Simulation summary

V2ZrHfGe2 (space group I4mm, #107); optB88-vdW; density of states within about 0.2 eV of the Fermi energy: 0.549 states/eV per atom
Fe4Ir (space group I4/m), +3% uniaxial strain along [110]; r2SCAN; c: 2.876 Å; volumetric mass density: 10.98 g cm⁻³; mean nearest-neighbor separation: 2.511 Å; shortest center-to-vertex distance in the Fe coordination polyhedron: 2.500 Å; distance from iron to the furthest atom in its first coordination sphere: 3.069 Å; mean ε_trans: -0.999 %
PbAu3Ba2 (space group Pmm2, #25); HSE06; density of states within about 0.2 eV of the Fermi energy: 0.308 states/eV per atom
RbRhSe2 (space group R3m); PBEsol (remark: without LO-TO splitting); highest phonon wavenumber at q = 0 (without LO–TO splitting): 234 cm⁻¹
Pt2Mo (space group Fd-3m, #227); PBEsol (remark: doubtful: two programs disagree under PBEsol); direction-averaged Drude plasma frequency: 2.657 eV
magnesium germanium nitride (space group R-3m, #166), (10-10) in-plane biaxial strain of -1%; HSE06+BSE; real part of the complex refractive index at 589 nm with excitonic effects: 2.479
WY2N4 (space group Fddd, #70); TASK; hole effective mass (harmonic mean over directions): 1.538 mₑ
Sn2GeSi6C (space group Cm, #8); r2SCAN; V/N: 20.8 A^3/atom
c-zirconium(IV) nitride; DD-RSH-CAM; calculated min. direct gap: 1.536 eV; vs measured: band gap = 1.6 eV (cubic Th3P4 type, direct; spectroscopy combined with theory, soft X-ray spectroscopy)
MoRh (space group P4/mmm); r2SCAN; enthalpy of formation: -0.19 eV per atom
Au8La2SrBa (space group Immm, #71); PET-MAD-S 1.6 (machine-learned potential); V/N: 25.6 A^3/atom
strontium orthogermanate (space group Ama2, #40), (010) in-plane biaxial strain of -1%; HSE06; calculated VBM–CBM gap: 4.95 eV